First-principles data

HSE06-D3(BJ)//r2SCAN+rVV10 run on amorphous SiO2 with 4.1 OH per nm², reaction O-H* + SiI4 → O-SiI3* + HI (first ligand exchange), 1.45 nm² cell (remark: one patch of a glass that a learned potential made) finished: lowest unoccupied level of the slab (after the step, with any gaseous product gone, relative to vacuum) = -2.66 eV
HSE06-D3(BJ)//r2SCAN+rVV10 run on a-InGaZnO4 surface with an areal OH density of 6.9 × 10¹⁴ cm⁻², reaction OH* + H2O2 → OOH* + H2O (surface group's replacement), 1.16 nm² surface cell (remark: one patch of a glass that a learned potential made) finished: lowest unoccupied level of the slab (after the step, with any gaseous product gone, relative to vacuum) = -3.42 eV
r2SCAN+rVV10 run on dimerized Si0.5Ge0.5(100)-(2×1) with all dimer atoms singly capped by hydrogen, etch step (*Ge)(*Si)Ge(OH)2 + H2O(g) + H2O(g) → (*Ge)Ge(OH)3 + *SiH + H2O(g) (H2O breaking the Ge-Si back bond, with a second H2O as the proton's relay; once the site has reacted with 1 H2O), reacting Ge with initial Ge–O 1.79, 1.80 Å, Ge–Si 2.40 Å and Ge–Ge 2.44 Å, 2.40 Å bond cleaved, 1.22 nm² supercell (remark: its k-points omit Γ, so the gap may be too wide; one random arrangement of the alloy) finished: lowest unoccupied level of the slab (after the step, with any gaseous product gone, relative to vacuum) = -3.44 eV
HSE06-D3(BJ)//r2SCAN+rVV10 run on (0001) face of 4H-SiC with one hydrogen atom bonded to every surface silicon atom, etch step (*C)3Si• + CH2F2(g) → (*C)3SiF + CH2F(g) (the dangling bond taking F from CH2F2), 0.98 nm² supercell (remark: on the hexagonally stacked one of this polytype's two terraces) finished: lowest unoccupied level of the slab (after the step, with any gaseous product gone, relative to vacuum) = -3.29 eV